Simulation summary

Compound & Space group & System & Method & Remark & E_surf [J m⁻²] \\
\hline
(0 0 1)-oriented tetragonal BaO2 surface & I4/mmm, #139 & slab thickness = 10.4 Å & MS2 & doubtful: it includes the strain energy of another functional's geometry & 0.30 \\
(1 1 0)-oriented zinc-blende BP surface & F-43m, #216 & slab thickness = 6.4 Å & PET-OMAD-S (machine-learned potential) & - & 2.23 \\
(1 0 0)-oriented ordered NiGe0.5Si0.5 surface & P2_1, #4 & slab thickness = 4.5 Å & MACE-MPA-0 (machine-learned potential) & - & 0.79 \\
(11-20)-oriented TiTl2F6 surface & P-3m1, #164 & slab thickness = 8.8 Å & PET-MAD-S 1.6 (machine-learned potential) & - & 0.26 \\